Computed values

CmO2 in Fm-3m, (111) biaxial strain, ε = -0.5%; GGA-PBEsol (remark: doubtful); electronic density of states near the Fermi level (within about 0.2 eV) 0.692 states/eV per atom; ⟨vF⟩ 1.905 10⁵ m/s; spin polarization near the Fermi level 100 %
IrBaGeO6 in P312; LDA; electronic density of states near the Fermi level (within about 0.2 eV) 0.889 states/eV per atom; largest single-site spin moment (m_max) 0.001 μB
ZnAg4Sr in P-6m2, +3% biaxial (0001) strain at constant perpendicular cell length; r²SCAN; electronic density of states near the Fermi level (within about 0.2 eV) 0.415 states/eV per atom; strain-induced change in total energy 15.70 meV/atom; average in-plane stress (tensile positive) 3.633 GPa
SnLuY in P4/nmm; r²SCAN; electronic density of states near the Fermi level (within about 0.2 eV) 0.529 states/eV per atom
InCuPdTi in F-43m; MS-PBEl; electronic density of states near the Fermi level (within about 0.2 eV) 0.498 states/eV per atom; ⟨vF⟩ 3.637 10⁵ m/s
CdSn2Se2Te in Fmm2, on the lattice of GeSn2Se2Te; r²SCAN; electronic density of states near the Fermi level (within about 0.2 eV) 0.182 states/eV per atom
Nb2Se3 in P21/m, +2.4% biaxial strain in the (100) plane; GFN1-xTB (tight binding); electronic density of states near the Fermi level (within about 0.2 eV) 1.132 states/eV per atom; average in-plane stress (tensile positive) 2.681 GPa
InPd2Zr in P4/mmm; AM05; electronic density of states near the Fermi level (within about 0.2 eV) 0.605 states/eV per atom; ⟨vF⟩ 3.702 10⁵ m/s